[r²SCAN ΔSCF on r²SCAN+rVV10 geometries] bare alpha-Al2O3 (0001), surface Al atom (bonded to 3 O, and to F of the adsorbate; 0.3 Å above the adsorbate-free surface's top heavy atom) beside intact adsorbed XeF2, surface coverage 0.73 nm⁻² (remark: its lab check passed, but had no case like this; its calibration, in a metal, may not carry over; at best metastable, as a reacted form is lower): BE(Al 2p3/2) relative to E_vac of the surface prior to adsorption (single-line experimental calibration) = 78.53 eV